{"compound": "β-Al0.25In0.5Ga1.25O3/β-Al0.5In0.5GaO3 on β-Ga2O3(010)", "method": "a dielectric-dependent hybrid + SOC", "remark": "this method failed a lab check: barrier for holes", "valence band step from β-Al₀.₅In₀.₅GaO₃ to β-Al₀.₂₅In₀.₅Ga₁.₂₅O₃ [eV]": -0.063}